## Au-Cu compound AuCu3 [Pmm2]
DFT (PBEsol) results
heat of formation: 0.00 eV/atom
observed: AuCu3 (L12, Pm-3m): formation enthalpy -26.8 kJ/mol, or -0.0694 eV/atom

## C16H22S8 [P-1]
rVV10 results
heat of formation: -0.07 eV/atom

## Sr4PSbICl [P-1], P-1 order
WC results
remark: doubtful: it includes the strain energy of another functional's geometry
heat of formation: -1.64 eV/atom

## TlIBr6 [R-3m]
DFT-LDA results
remark: doubtful: it includes the strain energy of another functional's geometry
heat of formation: -0.43 eV/atom

## niobium nickel silicide (Nb3Ni2Si) [Fd-3m]
DFT (PBE) results
heat of formation: -0.40 eV/atom

## calcium titanium manganese phosphide (CaTiMnP2) [I-4m2]
DFT (PBEsol) results
heat of formation: -0.93 eV/atom

## cadmium mercury zinc telluride (Cd4HgZnTe6) [P3m1]
DFT (PBEsol) results
heat of formation: -0.33 eV/atom

## C4H4As8 [P21/c]
r2SCAN+D3(BJ) results
remark: doubtful: it includes the strain energy of another functional's geometry
heat of formation: 0.24 eV/atom

## LaAgC [P4/nmm]
DFT (r2SCAN) results
heat of formation: 0.40 eV/atom

## ordered In0.5Al0.5P0.5Sb0.5 [P2221]
PBEsol+D3(BJ) results
remark: doubtful: it includes the strain energy of another functional's geometry
heat of formation: -0.11 eV/atom

## strontium titanium lead oxide (SrTiPb2O6) [P4mm]
DFT (PBEsol) results
heat of formation: -2.09 eV/atom

## magnesium lanthanum iron antimonide (MgLaFe2Sb2) [P-3m1]
MS0 results
remark: doubtful
heat of formation: -0.35 eV/atom

## cobalt molybdenum silicide (CoMo2Si2) [C2/m]
r2SCAN+rVV10 results
remark: doubtful: it includes the strain energy of another functional's geometry
heat of formation: -0.32 eV/atom

## Ti3NbSe3Te5 [P3m1]
hybrid DFT (HSE06) results
remark: doubtful: it includes the strain energy of another functional's geometry
heat of formation: -0.85 eV/atom

## aluminum phosphate (AlPO4) [Cmcm]
RPA@r2SCAN results
heat of formation: -2.83 eV/atom
observed: AlPO4 (phase not stated): formation enthalpy -1733.8 kJ/mol, or -2.9949 eV/atom (single crystal, 298 K)

## Mo-Cu compound MoCu [Pmma]
optB88-vdW results
remark: doubtful: it includes the strain energy of another functional's geometry
heat of formation: 0.24 eV/atom